Computed values

We ran DFT-PBEsol on LaCrO3 (Imma) (remark: without LO-TO splitting) and found that its top optical phonon is 724 cm⁻¹.
We ran PET-OMat-S+D3(BJ) (machine-learned potential) on MgCu2HfTe4 (I-42m) (remark: without LO-TO splitting) and found that its top optical phonon is 258 cm⁻¹.
When Hf3Al5 (Pmmm) is calculated with SevenNet-l3i5 (machine-learned potential) (remark: without LO-TO splitting), the top optical phonon is 316 cm⁻¹.
When VNb7 (P4/mmm) is calculated with DFT-PBEsol (remark: without LO-TO splitting), the top optical phonon is 228 cm⁻¹.
We ran PET-OMat-S (machine-learned potential) on Sc3FeSn (Pm-3m) (remark: without LO-TO splitting) and found that its top optical phonon is 228 cm⁻¹.
We ran r2SCAN+D3(BJ) on C18H8N4O2 (C2/m) (at 4 GPa) (remark: without LO-TO splitting) and found that its top optical phonon is 3236 cm⁻¹.
When PbHgSe2 (P4/mmm) is calculated with PET-OMat-S (machine-learned potential) (remark: without LO-TO splitting), the top optical phonon is 121 cm⁻¹.
When C13H16Ru (P-1) (at 2 GPa) is calculated with r2SCAN+D3(BJ) (remark: without LO-TO splitting), the top optical phonon is 3227 cm⁻¹.
We ran PET-OMat-S (machine-learned potential) on TiMnAu6 (C2/m) (remark: without LO-TO splitting) and found that its top optical phonon is 187 cm⁻¹.
When ErAlB2O6 (R-3) is calculated with SevenNet-0 (machine-learned potential) (remark: without LO-TO splitting), the top optical phonon is 1210 cm⁻¹.
When KBiN2 (Fd-3m) is calculated with PET-OMAD-S (machine-learned potential) (remark: without LO-TO splitting), the top optical phonon is 754 cm⁻¹.
We ran rVV10 on C12H11Cl3CoN6 (P-1) (at 2 GPa) (remark: without LO-TO splitting) and found that its top optical phonon is 3211 cm⁻¹.
We ran SevenNet-l3i5 (machine-learned potential) on HfTiPt10 (C2/m) (remark: without LO-TO splitting) and found that its top optical phonon is 190 cm⁻¹.
We ran DFT-PBEsol on Ta4VW5 (P4/mmm) (remark: without LO-TO splitting) and found that its top optical phonon is 301 cm⁻¹.
When TiCo2NiSi5 (P3m1) is calculated with GFN1-xTB (tight binding) (remark: without LO-TO splitting), the top optical phonon is 373 cm⁻¹.
When Mo3Cr2C2N3 (I4mm) is calculated with PET-OMat-S (machine-learned potential) (remark: without LO-TO splitting), the top optical phonon is 661 cm⁻¹.
We ran PET-OMat-S (machine-learned potential) on NiCu2Sn4 (C2/m) (remark: without LO-TO splitting) and found that its top optical phonon is 219 cm⁻¹.
We ran SevenNet-l3i5 (machine-learned potential) on TaRuCu4 (F-43m) (remark: without LO-TO splitting) and found that its top optical phonon is 398 cm⁻¹.
When Ta11Mo (Immm) is calculated with PET-MAD-S 1.6 (machine-learned potential) (remark: without LO-TO splitting), the top optical phonon is 183 cm⁻¹.
When Gd2Pd6In (P-3m1) is calculated with DFT-PBEsol (remark: without LO-TO splitting), the top optical phonon is 260 cm⁻¹.
When Ti6NiBi2 (P-62m) is calculated with DFT-PBEsol (remark: without LO-TO splitting), the top optical phonon is 277 cm⁻¹.
We ran DFT (LDA) on ordered Ba0.5Sr0.5SeO4 (P-3m1) (remark: without LO-TO splitting) and found that its top optical phonon is 840 cm⁻¹.
We ran SevenNet-0+D3(BJ) (machine-learned potential) on Ba2CaSe3 (P-3m1) (remark: without LO-TO splitting) and found that its top optical phonon is 188 cm⁻¹.
We ran GAM on Co2NiSn (P4/mmm) (remark: without LO-TO splitting) and found that its top optical phonon is 272 cm⁻¹.
When Sr2ZrTaO6 (I4/m) is calculated with DFT-PBEsol (remark: without LO-TO splitting), the top optical phonon is 777 cm⁻¹.
When VCrGaC (P-3m1) is calculated with DFT-r2SCAN (remark: without LO-TO splitting), the top optical phonon is 710 cm⁻¹.
We ran PET-OMat-S (machine-learned potential) on Hf3FeNi2 (P4/mmm) (remark: without LO-TO splitting) and found that its top optical phonon is 188 cm⁻¹.
When ZrPdAgTl (F-43m) is calculated with SevenNet-0 (machine-learned potential) (remark: without LO-TO splitting), the top optical phonon is 130 cm⁻¹.
When Sr2Fe4GeP3 (Amm2) is calculated with PET-OMat-S (machine-learned potential) (remark: without LO-TO splitting), the top optical phonon is 406 cm⁻¹.
We ran r2SCAN+D3(BJ) on C2H7ClN4O5 (P21/c) (at 4 GPa) (remark: without LO-TO splitting) and found that its top optical phonon is 3667 cm⁻¹.
When NaCuH2S2 (Pm) is calculated with SevenNet-l3i5+D3(BJ) (machine-learned potential) (remark: without LO-TO splitting), the top optical phonon is 2576 cm⁻¹.
When C4Se6 (P21/c) is calculated with rVV10 (remark: without LO-TO splitting), the top optical phonon is 1409 cm⁻¹.